DFT results

We ran LDA on Mn at the Σ9 (221)[1-10] symmetric tilt grain boundary in fcc Rh (substituting for Rh, 1.15 solute atoms per nm²) and found that its Mn dopant magnetic moment is 2.81 μ_B.
When substitutional Mn on the Al site at the Σ7(321)[-111] symmetric tilt grain boundary in CsCl-type RuAl (3.0 solute atoms per nm²) is calculated with LDA (remark: the solute's site lies off the boundary plane), the Mn dopant magnetic moment is 2.50 μ_B.
We ran PBEsol on the manganese-containing Σ = 3 (112)[1-10] symmetrical tilt boundary in face-centred cubic Cu (substituting for Cu, 6.39 solute atoms per nm²) and found that its Mn dopant magnetic moment is 3.32 μ_B.
When Mn substituting for Si at the (101) twin boundary in C54 TiSi2 (1.24 solute atoms per nm², with a the shortest axis and c the longest) is calculated with PBEsol, the Mn dopant magnetic moment is 2.59 μ_B.